Computed values

With DFT-PBEsol, we obtain for randomly distributed substitutional Ta on Rh sites in Rh [Fm-3m, no. 225] (defect-to-lattice-site ratio 5.8:100) a shortest distance from Ta to the nearest Ta of 2.92 Å, a shortest distance from Ta to the nearest Rh of 2.55 Å and a shortest distance from Rh to the nearest Rh of 2.61 Å.